Calculated properties

formula, space group, case, functional, remark, result
tetragonal germanium dioxide, -, "silicon incorporated on the germanium sublattice complexed with a vacant oxygen site (Si_{Ge}–Va_{O}), lowest-energy configuration for each charge state", hybrid DFT (HSE06), not checked against measurements, "charge-state +2 relaxation volume, Fermi level pinned to the valence band edge -0.2 Å^3; ΔV_rel (q = +2, EF = EC) 16.7 Å^3; sensitivity of the defect formation energy to biaxial tensile strain in the (001) plane, charge state +2, electron chemical potential at the VBM -20 meV/%; slope of defect formation energy vs. tensile strain, uniaxial stress along [100], charge +2, Fermi level at the valence band edge -6 meV/%"
cubic Sc2O3, Ia-3, "Zr on Sc's site next to a vacancy of Sc, in its lowest form at each charge", DD-r2SCAN, not checked against measurements, "charge-state -2 relaxation volume, Fermi level pinned to the valence band edge 9.0 Å^3; ΔV_rel (q = -2, EF = EC) 6.4 Å^3; (dE_f/dε_∥)_min over orientations, (001) biaxial strain, tension positive, q = -2, EF = E_VBM -125 meV/%; (dE_f/dε_∥)_max over orientations, (001) biaxial strain, tension positive, q = -2, EF = E_VBM -116 meV/%; minimum ∂E_form/∂ε over orientations, uniaxial tension along [110] with lateral relaxation, charge state -2, Fermi level at Ev -85 meV/%; maximum strain derivative of the defect formation energy over orientations, uniaxial tension along [110], charge state -2, Fermi level at the VBM -3 meV/%"
alpha-quartz silica, P3221, "magnesium incorporated on the silicon sublattice complexed with the lithium interstitial (Mg_{Si}–Li_{i}), lowest-energy configuration for each charge state", hybrid DFT (HSE06), not checked against measurements, relaxation volume in charge state 0 25.7 Å^3
wurtzite beryllium oxide, -, "lithium incorporated on the beryllium sublattice complexed with lithium incorporated on the beryllium sublattice (Li_{Be}–Li_{Be}), lowest-energy configuration for each charge state", DD-r2SCAN, not checked against measurements, "relaxation volume in charge state 0 11.0 Å^3; slope of the defect formation energy versus biaxial strain in the (001) plane (tensile positive) for charge state 0 -213 meV/%; dE_f/dε for uniaxial stress ∥ [100] (ε > 0 in tension, q = 0, min. over orientations) -157 meV/%; strain derivative of the defect formation energy for uniaxial stress along [100] (tensile strain positive), charge state 0, maximum over defect orientations 38 meV/%"
4H-SiC, P63mc, "Si on C's site next to a vacancy of C, in its lowest form at each charge", hybrid DFT (HSE06), not checked against measurements, "charge-state +2 relaxation volume, Fermi level pinned to the valence band edge 14.1 Å^3; ΔV_rel (q = +2, EF = EC) 14.9 Å^3; sensitivity of the defect formation energy to biaxial tensile strain in the (001) plane, charge state +2, electron chemical potential at the VBM -357 meV/%; minimum ∂E_form/∂ε over orientations, uniaxial tension along [100] with lateral relaxation, charge state +2, Fermi level at Ev -202 meV/%; maximum strain derivative of the defect formation energy over orientations, uniaxial tension along [100], charge state +2, Fermi level at the VBM -65 meV/%"
diamond cubic Si, Fd-3m, "Al on Si's site next to Sb on Si's site, in its lowest form at each charge", hybrid DFT (HSE06), -, "relaxation volume in charge state 0 16.2 Å^3; slope of the defect formation energy versus biaxial strain in the (001) plane (tensile positive) for charge state 0 -125 meV/%; dE_f/dε for uniaxial stress ∥ [110] (ε > 0 in tension, q = 0, min. over orientations) -62 meV/%; strain derivative of the defect formation energy for uniaxial stress along [110] (tensile strain positive), charge state 0, maximum over defect orientations -55 meV/%"
zinc-blende ZnTe, -, "tin incorporated on the zinc sublattice (Sn_{Zn}), lowest-energy configuration for each charge state", DFT (r2SCAN), not checked against measurements, "relaxation volume in charge state 0 28.9 Å^3; slope of the defect formation energy versus biaxial strain in the (001) plane (tensile positive) for charge state 0 -82 meV/%; strain coefficient of the formation energy for uniaxial stress along [110], tension positive, charge state q = 0 -41 meV/%"
Pd2Si, P-62m, "He trapped at a vacancy of Si, the lowest of the inequivalent Si sites, He next to 9 Pd", DFT (r2SCAN), "rough, from a coarse k-mesh", trace of the relaxation volume tensor 2.8 Å^3
m-hafnium oxide, -, "fluorine incorporated on the oxygen sublattice complexed with yttrium incorporated on the hafnium sublattice (F_{O}–Y_{Hf}), lowest-energy configuration for each charge state", hybrid DFT (HSE06), not checked against measurements, "charge-state -1 relaxation volume, Fermi level pinned to the valence band edge 8.7 Å^3; ΔV_rel (q = -1, EF = EC) 8.6 Å^3"
zinc-blende GaAs, F-43m, "Ga on As's site next to S on As's site, in its lowest form at each charge", DD-r2SCAN, -, "charge-state -1 relaxation volume, Fermi level pinned to the valence band edge 2.1 Å^3; ΔV_rel (q = -1, EF = EC) -16.1 Å^3; (dE_f/dε_∥)_min over orientations, (001) biaxial strain, tension positive, q = -1, EF = E_VBM -15 meV/%; (dE_f/dε_∥)_max over orientations, (001) biaxial strain, tension positive, q = -1, EF = E_VBM -3 meV/%; minimum ∂E_form/∂ε over orientations, uniaxial tension along [110] with lateral relaxation, charge state -1, Fermi level at Ev -11 meV/%; maximum strain derivative of the defect formation energy over orientations, uniaxial tension along [110], charge state -1, Fermi level at the VBM 0 meV/%"
cubic trimolybdenum silicide (Mo3Si), Pm-3n, "argon interstitial (Ar_{i}), Ar at its preferred site, with 3 Mo and 2 Si in its coordination shell", DFT (r2SCAN), "rough, from a coarse k-mesh", trace of the relaxation volume tensor 23.8 Å^3
cubic calcium fluoride, -, "gallium interstitial (Ga_{i}), lowest-energy state along the hop path", DFT (PBEsol), a rival form or path lies close; not checked against measurements, "charge-state +1 relaxation volume, Fermi level pinned to the valence band edge 20.3 Å^3; ΔV_rel (q = +1, EF = EC) 31.1 Å^3"
2H-aluminum nitride, -, "yttrium incorporated on the aluminum sublattice complexed with zinc incorporated on the aluminum sublattice (Y_{Al}–Zn_{Al}), lowest-energy configuration for each charge state", DFT (r2SCAN), not checked against measurements, "charge-state +1 relaxation volume, Fermi level pinned to the valence band edge 15.5 Å^3; ΔV_rel (q = +1, EF = EC) 22.2 Å^3; sensitivity of the defect formation energy to biaxial tensile strain in the (001) plane, charge state +1, electron chemical potential at the VBM -290 meV/%; minimum ∂E_form/∂ε over orientations, uniaxial tension along [100] with lateral relaxation, charge state +1, Fermi level at Ev -132 meV/%; maximum strain derivative of the defect formation energy over orientations, uniaxial tension along [100], charge state +1, Fermi level at the VBM -66 meV/%"
monoclinic zirconia, -, "strontium incorporated on the zirconium sublattice complexed with tantalum incorporated on the zirconium sublattice (Sr_{Zr}–Ta_{Zr}), lowest-energy configuration for each charge state", DFT (r2SCAN), not checked against measurements, "charge-state -1 relaxation volume, Fermi level pinned to the valence band edge 8.6 Å^3; ΔV_rel (q = -1, EF = EC) 8.5 Å^3; sensitivity of the defect formation energy to biaxial tensile strain in the (001) plane, charge state -1, electron chemical potential at the VBM -188 meV/%; slope of defect formation energy vs. tensile strain, uniaxial stress along [100], charge -1, Fermi level at the valence band edge -87 meV/%"
wurtzite gallium nitride, P63mc, "boron incorporated on the gallium sublattice complexed with magnesium incorporated on the gallium sublattice (B_{Ga}–Mg_{Ga}), lowest-energy configuration for each charge state", DD-r2SCAN, not checked against measurements, "relaxation volume in charge state 0 -3.4 Å^3; slope of the defect formation energy versus biaxial strain in the (001) plane (tensile positive) for charge state 0 -2 meV/%; dE_f/dε for uniaxial stress ∥ [100] (ε > 0 in tension, q = 0, min. over orientations) -26 meV/%; strain derivative of the defect formation energy for uniaxial stress along [100] (tensile strain positive), charge state 0, maximum over defect orientations 38 meV/%"
BAs, F-43m, "Sb on B's site at the coherent twin boundary on (111), a rotation twin, charge 0", r2SCAN (VASP), -, relaxation volume at a bulk-like site far from the fault plane 25.5 Å^3
ZrSiO4, I41/amd, "interstitial Pd, in the lowest form on its migration path", DFT (PBEsol), a rival form or path lies close; not checked against measurements, relaxation volume in charge state 0 10.3 Å^3
sinoite (disilicon dinitride oxide), -, "boron incorporated on the silicon sublattice complexed with a vacant oxygen site (B_{Si}–Va_{O}), lowest-energy configuration for each charge state", hybrid DFT (HSE06), not checked against measurements, relaxation volume in charge state 0 -4.0 Å^3
ordered Hf0.5Zr0.5O2, Pc, "strontium incorporated on the hafnium sublattice complexed with titanium incorporated on the hafnium sublattice (Sr_{Hf}–Ti_{Hf}), ordered alloy, lowest-energy configuration for each charge state", DFT (r2SCAN), the pair may not be bound; not checked against measurements, "charge-state -4 relaxation volume, Fermi level pinned to the valence band edge 19.9 Å^3; ΔV_rel (q = -4, EF = EC) 11.6 Å^3"
rutile SnO2, P42/mnm, "Ca on Sn's site, in its lowest form at each charge", DFT (r2SCAN), not checked against measurements, "charge-state -2 relaxation volume, Fermi level pinned to the valence band edge 12.3 Å^3; ΔV_rel (q = -2, EF = EC) -4.9 Å^3; sensitivity of the defect formation energy to biaxial tensile strain in the (001) plane, charge state -2, electron chemical potential at the VBM -183 meV/%; slope of defect formation energy vs. tensile strain, uniaxial stress along [100], charge -2, Fermi level at the valence band edge -37 meV/%"
body-centered cubic niobium, -, substitutional phosphorus (P_{Nb}), DFT (r2SCAN), the same calculation in PBEsol missed its lab check, "trace of the relaxation volume tensor -7.2 Å^3; biaxial strain coefficient of the formation energy, (110) plane, tensile strain positive 36 meV/%; ∂E_form/∂ε for [100] uniaxial loading with free lateral relaxation, tensile strain positive 24 meV/%"
hafnon (hafnium silicate), -, "silicon-on-hafnium antisite defect complexed with titanium incorporated on the hafnium sublattice (Si_{Hf}–Ti_{Hf}), lowest-energy configuration for each charge state", DD-r2SCAN, not checked against measurements, "charge-state +1 relaxation volume, Fermi level pinned to the valence band edge -16.9 Å^3; ΔV_rel (q = +1, EF = EC) -13.0 Å^3"
CuAu-I ordered In0.5Ga0.5As, -, "tin incorporated on the indium sublattice complexed with a vacant gallium site (Sn_{In}–Va_{Ga}), ordered alloy, lowest-energy configuration for each charge state", HSEsol, not checked against measurements, "charge-state -2 relaxation volume, Fermi level pinned to the valence band edge -17.0 Å^3; ΔV_rel (q = -2, EF = EC) -47.6 Å^3; sensitivity of the defect formation energy to biaxial tensile strain in the (001) plane, charge state -2, electron chemical potential at the VBM 113 meV/%; strain coefficient of the formation energy (tension positive) for uniaxial loading along [100] of the tetragonal cell with free lateral relaxation, most negative or least positive over orientations, charge -2, Fermi level at EV 53 meV/%; upper limit over orientations of the formation energy vs. tensile strain slope, [100] uniaxial stress in the tetragonal setting, charge -2, Fermi energy at the valence band edge 57 meV/%"
β-gallium oxide, C2/m, "hafnium incorporated on the gallium sublattice complexed with the hydrogen interstitial (Hf_{Ga}–H_{i}), lowest-energy configuration for each charge state", DD-r2SCAN, the pair may not be bound; not checked against measurements, "charge-state +2 relaxation volume, Fermi level pinned to the valence band edge 11.1 Å^3; ΔV_rel (q = +2, EF = EC) 25.5 Å^3; sensitivity of the defect formation energy to biaxial tensile strain in the (001) plane, charge state +2, electron chemical potential at the VBM -171 meV/%; slope of defect formation energy vs. tensile strain, uniaxial stress along [100], charge +2, Fermi level at the valence band edge -37 meV/%"